DFT results

* Sc–O bond cleavage in ScF2(H2O)-OSc(OH)2(H2O) (a cluster model of Sc2O3) by HF in aqueous solution, explicit solvation by 3 further H2O, 1 mol dm⁻³ etchant, mechanism in which the metal first coordinates the new ligand: ωB97M-V/SMD//B3LYP-D4 (remark: this method missed its lab check; includes the metal's uptake of water; the metal may hold too few waters; forms with a further bridge, which can be much lower, were left out) electronic energy of the first transition state (Sc-F bond formation) relative to the separated reactants -163.7 kJ mol⁻¹, electronic energy of the product complex relative to the isolated reactants -169.6 kJ mol⁻¹
* the aqueous cleavage of the Si-H bond of Si(OSiH3)(SiH3)2-H (a cluster model of silicon's native oxide) by NH2O⁻, 3 further explicit waters, etchant at 1 mol/L, associative path: ωB97M-V/SMD//B3LYP-D4 (remark: this method missed its lab check) ΔE_elec of TS1 (Si–O formation, H transfer) vs. separated reactants -41.0 kJ mol⁻¹, relative electronic energy of the adduct intermediate (separated reactants set to zero) -87.3 kJ mol⁻¹, electronic energy of the second transition state (Si–H bond breaking with hydrogen transfer) with respect to the isolated reactants -4.8 kJ mol⁻¹, electronic energy of the product complex relative to the isolated reactants -128.1 kJ mol⁻¹